Simulation summary

| formula | system | method | remark | result |
|---|---|---|---|---|
| MoBr4→SiH4→H2 thermal ALD of MoSi2 on Mo/Si-terminated tetragonal MoSi2 (110) | doses: 10 Pa for 2 s then 100 Pa for 10 s then 100 Pa for 10 s, with 5 s purges | a mean-field microkinetic model on rev-vdW-DF2 (worse than guessing on published processes) | this model missed its lab check; growth from the precursor alone may be false; self-limited growth; the amount may depend on the film's assumed reach; the outcome rests on a by-product's vapour pressure, which is very unsure | net Mo deposition per ALD cycle at 400 °C 16 atoms/nm²; net Si deposition per ALD cycle at 400 °C 33 atoms/nm² |
| thermally driven Mo ALD on the Mo(111) substrate with allyldicarbonyl(cyclopentadienyl)molybdenum dosed first, O2 second and H2 third | doses: 10 Pa for 2 s then 100 Pa for 10 s then 100 Pa for 10 s, with 5 s purges | a mean-field microkinetic model on optB88-vdW//rev-vdW-DF2 (worse than guessing on published processes) | this model missed its lab check; the precursor already loosens a ligand as it lands; the model has no sink for the precursor's carbon, so any that stays limits growth; saturation is unsure, as dense layers rebuild the surface; self-limited growth | net Mo deposition per ALD cycle at 400 °C 2.8 atoms/nm² |
| thermal atomic layer deposition of Mo5Si3 from MoF5 followed by SiH2I2 on the Si-terminated Mo5Si3(110) surface | doses: 10 Pa for 2 s then 100 Pa for 10 s, with 5 s purges | a mean-field microkinetic model on r2SCAN+rVV10//rev-vdW-DF2 (worse than guessing on published processes) | this model missed its lab check; growth from the precursor alone may be false; some by-products' volatility is assumed; saturation is unsure, as dense layers rebuild the surface; no growth of Mo5Si3; that may be false, as this functional puts deposition too far uphill; the outcome rests on a by-product's vapour pressure, which is very unsure | net Mo deposition per ALD cycle at 200 °C 0.080 atoms/nm²; net Si deposition per ALD cycle at 200 °C 0.16 atoms/nm² |